Calculated properties

With WC, we obtain for ordered AlAs₀.₅Sb₀.₅ [Pmm2] a DOS within ~0.2 eV of EF of 0.327 states/eV per atom and a ⟨vF⟩ of 10.39 10⁵ m/s.